Simulation summary

formula & space group & system & functional & remark & result \\
\hline
fluorinated monoclinic HfO2(-111) at a coverage of 18.3 F nm⁻² & - & one impact of a neutral 25 eV Ar atom, angle of incidence 55° (normal = 0°), 1.85 Å from F 1.2 Å above the top and 0.91 Å from F 0.9 Å above the top, 0 K, depth below the topmost host atom, negative for positions above it & r2SCAN molecular dynamics & one trajectory, not a mean & distance from the projectile to the nearest atom at 165.5 fs 3.53 Å \\
reaction Rh(CH2CHCHCH2)(Cp)* → Rh(cyclo[CCHCHCHCH])(CH2CHCHCH2)* + H* on Rh(211) precovered with 1.7 (Cp) per nm² & - & lateral cell area: 1.78 nm² & RPBE//rev-vdW-DF2 & the layer rearranges into a higher form than its reference, and a lower one may exist; the search may have missed a lower arrangement of the layer & transition-state energy referenced to the vapor-phase reactant 1.08 eV; ΔETS relative to the clean surface (gas-phase reference for both) 1.75 eV \\
hydroxylated α-cristobalite SiO2(101) (single silanols, 4.9 OH/nm²) & - & reaction Y-O-H* + TiCl4 → Y-O-TiCl3* + HCl (next cycle's ligand exchange; following O-H* + YCp3 → O-Y(C5H5)2* + CpH and then O-Y(C5H5)2* + H2O → O-Y(C5H5)(OH)* + CpH and then O-Y(C5H5)(OH)* + H2O → O-Y(OH)2* + CpH; the grafted Y is bonded to three O and one OH of the surface), lateral cell size 1.63 nm² & HSE06-D3(BJ)//r2SCAN+rVV10 & r2SCAN+rVV10 missed its lab check on barriers; a surface group had already gained or lost an atom, unlike in the equation; the starting fragment isn't quite the equation's & barrier height ΔE‡ referenced to the adsorbed reactant state 0.87 eV; energy of the transition state with respect to the infinitely separated reactants -1.21 eV; transition-state energy relative to the adsorbed products 0.30 eV; overall activation energy (maximum energy increase from any state to any later state, including desorption) 0.96 eV \\
sapphire (aluminium oxide) & - & (La_Al + Cu_i) complex, charge 0, spin 1/2, about C1 symmetry, nucleus: Cu with 3 O at 1.95 to 2.00 Å and 1 Al at 2.17 Å, part of the defect and with the most spin & hybrid DFT (HSE06) & transition-metal guests' couplings missed their lab check; this charge is never the stable one & ⁶³Cu A-tensor eigenvalue with the smallest absolute value 2857 MHz; principal copper-63 hyperfine component of intermediate magnitude 2894 MHz; principal copper-63 hyperfine component of greatest magnitude 3052 MHz; A_iso^core(⁶³Cu) 18.0 MHz \\
GaF3(01-12) surface with one added formula unit of GaF3 & - & reaction Ga* + 3 F* + CH3OH(g) → GaF2(OCH3)(g) + HF(g) at the added Ga atom (originally bonded to 6 F), A = 2.01 nm² per surface cell & HSE06-D3(BJ)//r2SCAN+rVV10 & r2SCAN+rVV10 missed its lab check on which materials etch & energy of the overall reaction per atom removed 2.68 eV \\
diamond cubic Si & Fd-3m & B on Si's site next to Pt on Si's site, net spin 1 μB at charge 0 and 0 μB at charge -1 & HISS & - & ΔQ in the one-dimensional configuration coordinate diagram (0/-1) 1.17 amu^½ Å; largest atomic displacement between the 0 and -1 charge states 0.07 Å \\
titanium monosilicide (TiSi) & Pnma, no. 62 & Mn_Si defect & RPBE on r2SCAN geometries & - & μ(Mn) 1.86 μB \\
reaction 5 Ti(N(CH3)2)4(g) + 3 SiH3CH3(g) -> Ti5Si3(s) + 20 CH3NCH2(g) + 13 H2(g) + 3 CH4(g), per formula unit of Ti5Si3 & - & - & optB88-vdW//rev-vdW-DF2 & this method missed its lab check, putting depositions too far uphill & E_elec(products) − E_elec(reactants) 26.67 eV; reaction free energy at 200 °C with each gas at 1 bar 5.12 eV; reaction free energy at 300 °C with each gas at 1 bar 1.33 eV; reaction free energy at 400 °C with each gas at 1 bar -2.50 eV \\
monoclinic ZrO2 & P21/c & Ca on Zr's site, charge -1, spin 1/2, about C1 symmetry, nucleus: O with 3 Zr at 2.04 to 2.18 Å, 2.75 Å from the atom with the most spin & DD-PBE0 on HSE06 geometries & this charge is never the stable one & isotropic hyperfine parameter a for ¹⁷O -8.84 MHz; electron–nuclear dipolar coupling constant T for ¹⁷O (A∥ = A_iso + 2T) -9.98 MHz; ¹⁷O quadrupole coupling constant -1.25 MHz; spin density integrated over the atom's Voronoi cell 0.058 electrons \\
Ba-substituted polar orthorhombic HfO2 with Ba on 6.25% of cation sites and 3.12% of the O sites vacant to compensate it & - & (111) film, in-plane biaxial strain -2%, a single quasi-random Hf30Ba2O62 configuration, best (lowest) unconstrained path found for reversing P in 32 f.u. & DFT (LDA) & not checked against measurements; the path passes a structure below both polar states & energy barrier for polarization reversal 17.1 meV per formula unit \\
bixbyite indium sesquioxide & Ia-3, no. 206 & (W_In + V_In) complex, +1 charge state, spin-1/2, at In sites with 6 and 6 O neighbors at average distances of 2.18 and 2.19 Å respectively, near-C1 symmetry & PBEsol on HSE06 geometries & this charge is never the stable one & net unpaired spin on all indium atoms combined -0.02 electrons; net unpaired spin on all oxygen atoms combined 1.02 electrons; net unpaired spin on all tungsten atoms combined 0.00 electrons \\